Computed values

Q: What does PBE0-D3(BJ)//ωB97X-D3(BJ) give for the unimolecular decomposition of WOCl₄(C₂H₄)(g) to WCl₄(C₂H₄)(g) and O(g) (remark: not checked against measurements; a ground state's spin is unsure)?
A: The bond dissociation energy at 0 K is 5.55 eV.

Q: What does r2SCAN+rVV10 give for a 3-atom W cluster on TiN(111), with a full layer of O in the places of the next N, and H on one O in three (remark: an idealized termination; this method missed its lab check; reactions weren't searched for, so a lower one may exist)?
A: The energy of a form that breaks surface bonds, relative to the lowest intact form is -3.39 eV.

Task: estimate the r2SCAN-D4/SMD//B3LYP-D4 result for the aqueous cleavage of the Ti-N bond of Ti(OH)3-NHTi(OH)3 (a cluster model of the oxidised surface of a nitride of Ti) by HO2⁻ (keeping its O-O bond) (3 further explicit waters, etchant at 1 mol/L, a path on which the metal first binds the new group) (remark: this method missed its lab check; includes the metal's uptake of water; the metal may hold too few waters; forms with a further bridge, which can be much lower, were left out).
Answer: Gibbs energy of the reactant complex relative to the separated reactants (25 °C) -64.3 kJ/mol, Gibbs energy of the first transition state relative to the separated reactants (Ti-O forms, 25 °C) -33.0 kJ/mol, Gibbs energy of the first intermediate relative to the separated reactants (with the bond whole and a new group other than water on the metal, 25 °C) -56.8 kJ/mol, Gibbs energy of the second transition state relative to the separated reactants (2 H transfers, 25 °C) -52.0 kJ/mol, Gibbs energy of the second intermediate relative to the separated reactants (with the bond whole and a new group other than water on the metal, 25 °C) -66.7 kJ/mol and Gibbs energy of the third transition state relative to the separated reactants (Ti-N breaks, 25 °C) -78.9 kJ/mol

Task: estimate the transition-state theory on rev-vdW-DF2//r2SCAN+rVV10 result for the etch step (*O)SiF3 + COF2(g) → *OCOF + SiF4(g) (COF2 breaking the last Si-O back bond; once the site has reacted with 2 HF) on F-terminated α-cristobalite SiO₂(101) (4.9 F nm⁻²) (1.63 nm² cell) (remark: r2SCAN+rVV10 missed its lab check on barriers).
Answer: log10 of the rate of crossing the barrier in s⁻¹ (from the gas at 1 Torr, per free site, 25 °C) -30.3, log10 of the rate of crossing the barrier in s⁻¹ (from the gas at 1 Torr, per free site, 250 °C) -17.5, log10 of the rate of crossing the barrier in s⁻¹ (from the gas at 1 Torr, per free site, 600 °C) -10.5, log10 of the rate constant of crossing the barrier in s⁻¹ (from the adsorbed state, 25 °C) -24.8, log10 of the rate constant of crossing the barrier in s⁻¹ (from the adsorbed state, 250 °C) -9.9 and log10 of the rate constant of crossing the barrier in s⁻¹ (from the adsorbed state, 600 °C) -2.0

Task: estimate the LC-ωPBE-D3(BJ)/SMD//B3LYP-D4 result for Ge-Ge bond cleavage in Ge(GeH₃)F₂-GeH₃ (a cluster model of germanium) by OH⁻ in aqueous solution (3 further explicit waters, etchant at 1 mol/L, associative path) (remark: this method missed its lab check).
Answer: Gibbs energy of the reactant complex relative to the separated reactants (25 °C) 41.7 kJ/mol, Gibbs energy of the first intermediate relative to the separated reactants (adduct, 25 °C) -37.9 kJ/mol, Gibbs energy of the second intermediate relative to the separated reactants (with the bond broken and a new group on the center, 25 °C) 68.8 kJ/mol, Gibbs energy of the third transition state relative to the separated reactants (H transfer, 25 °C) 74.4 kJ/mol and Gibbs energy of the product complex relative to the separated reactants (25 °C) -51.7 kJ/mol

Q: What does HSE06 on r2SCAN geometries give for an O atom (bonded to 2 In and 1 Zn; 3.08 Å from the defect) at interstitial H (charge -1; as H on metal; nearest metals In at 1.7 Å, Ga at 1.9 Å, Zn at 2.9 Å, Ga at 3.0 Å and Ga at 3.2 Å) in amorphous mixed oxide of indium, gallium and zinc in the atomic proportions 3:1:2 (remark: such values missed their lab check; a learned potential made the glass; usually not the lowest form at this charge)?
A: The quadrupole coupling C_Q of ¹⁷O is 4.53 MHz.

Q: What does PBE0-D3(BJ)//ωB97X-D3(BJ) give for the gas-phase dissociative ionization e⁻ + Hf(OMe)4(NHMe2) → Hf(OMe)3(NHMe2)⁺ + OCH3 + 2 e⁻ (remark: not checked against measurements)?
A: The thermochemical threshold energy at 0 K is 8.86 eV.

Task: estimate the r2SCAN-D4//ωB97X-D3(BJ) result for the gas-phase ion-pair formation e⁻ + InMe(OSiH3) → InMe⁺ + SiH3O⁻ + e⁻ (remark: not checked against measurements).
Answer: thermochemical threshold energy at 0 K 6.98 eV

Task: estimate the HSE06 (partly with r2SCAN force constants) + T-matrix and Boltzmann transport result for Si substituting for As (Si_As) in zinc-blende boron monoarsenide (charge -1, no free-carrier scattering, 1e20 defects/cm³) (remark: the same calculation in r2SCAN missed its lab check on dopants that give free carriers).
Answer: lattice thermal conductivity at 300 K (free paths limited by boundaries to 20 nm) 20.9 W/(m K), lattice thermal conductivity at 300 K (free paths limited by boundaries to 100 nm) 64.9 W/(m K) and lattice thermal conductivity at 300 K (free paths limited by boundaries to 1000 nm) 165 W/(m K)

Q: What does r²SCAN give for an O atom (bonded to 1 In and 2 Ga; 3.25 Å from the defect) at an O vacancy (charge 0; the missing O was bonded to 2 In and 1 Ga; nearest metals Ga at 1.6 Å, In at 1.7 Å, In at 2.2 Å, Zn at 3.8 Å and In at 3.9 Å) in amorphous In-Ga-Zn oxide (In:Ga:Zn = 2:1:1) (remark: such values missed their lab check; a learned potential made the glass)?
A: The quadrupole coupling C_Q of ¹⁷O is 4.54 MHz and the field-gradient asymmetry η is 0.48.

Q: What does PBE0-D3(BJ)//ωB97X-D3(BJ) give for the gas-phase dissociative electron attachment e⁻ + Zn(OH)(hfac) → Zn(hfac) + OH⁻ (hfac: hexafluoroacetylacetonato) (remark: not checked against measurements)?
A: The thermochemical threshold energy at 0 K is 2.38 eV.

Task: estimate the GGA-PBEsol result for the step along [1-10] on the (110) surface of W (Im-3m) (unreconstructed, one layer high, from the vicinal (9 9 -2) surface with terraces 14.2 Å wide, for the W atom with 13 neighbours within 3.28 Å).
Answer: outward displacement from the bulk site (normal to the vicinal surface) 0.09 Å, mean change in its bond lengths from the bulk -0.4 % and centre of its occupied d states (relative to the Fermi level) -2.81 eV

Q: What does HSE06 ΔSCF on r2SCAN geometries give for an O atom (neighbours Ga at 1.81 Å (which has 4 O), Ga at 1.82 Å (4 O), Zn at 2.00 Å (4 O); 2.37 Å from the defect) at an O vacancy (charge +2; the missing O was bonded to 1 In, 1 Ga and 1 Zn; nearest metals Zn at 2.0 Å, In at 2.3 Å, Ga at 2.5 Å, Zn at 3.1 Å and In at 3.3 Å) in a-InGaZnO₄ model prepared by cooling at 270 K/ps (remark: not checked against measurements; a learned potential made the glass; without the cell's charged background, about 0.2 eV higher per unit of positive charge)?
A: The core-level O 1s binding-energy shift (relative to its element's mean in the defect-free film) is 1.05 eV.

Q: What does harmonic transition-state theory on RPBE//rev-vdW-DF2 give for CH₃CH(CH₃)NC(CH₃)NC(CH₃)CH₃(a) → CH₃CH(CH₃)NC(CH₃)NC(CH₂)CH₃(a) + H(a) on the Cu(111) facet?
A: The log10 of the backward rate constant in s⁻¹ (300 °C, per site at unit coverages) is 9.4 and the log10 of the reaction probability per collision from the gas (300 °C) is -18.6.

Task: estimate the r2SCAN-D4//ωB97X-D3(BJ) result for gaseous AlH2Ph (name: dihydrido(phenyl)aluminium) (remark: not checked against measurements).
Answer: vertical ionization energy 9.13 eV, adiabatic ionization energy 8.72 eV, vertical electron affinity 0.49 eV, adiabatic electron affinity 0.65 eV and anion vertical detachment energy 1.23 eV

Task: estimate the PW6B95-D3(BJ)//ωB97X-D3(BJ) result for the reactant complex (RC) for the abstraction Al(C₂H₅)₃(g) + OH(g) → Al(C₂H₄)(C₂H₅)₂(g) + H₂O(g) (doublet) (remark: not checked against measurements).
Answer: enthalpy at 298 K relative to the separated reactants -263.2 kJ/mol